Computed values

formula  system  functional  remark  log10 of the rate constant of crossing the barrier in s⁻¹ (400 °C)  log10 of the rate constant of crossing the barrier in s⁻¹ (600 °C)  log10 of the rate constant of crossing the barrier in s⁻¹ (800 °C)  log10 of the rate constant of crossing the barrier in s⁻¹ (1000 °C)
clean Si(001)-(2×1) with a top layer of Ge  reaction Te (adatom) + Ge (top layer) → Te (top layer) + Ge (adatom) (an adatom's exchange into the top layer), 2.36 nm² cell  transition-state theory on RPBE//r2SCAN+rVV10  not checked against measurements  6.0  7.6  8.6  9.2